An O atom (bonded to 1 In, 1 Ga and 1 Zn; 2.54 Å from the defect) at an O vacancy holding one H (charge +1; as H on metal; the missing O was bonded to 1 In and 2 Zn; nearest metals Zn at 2.0 Å, In at 2.1 Å, Zn at 2.3 Å, Ga at 2.8 Å and Ga at 3.0 Å) in amorphous InGaZnO$_4$ was studied in HSE06 on r2SCAN geometries (remark: such values missed their lab check; a learned potential made the glass), where its oxygen-17 quadrupolar coupling C_Q equals 5.91 MHz.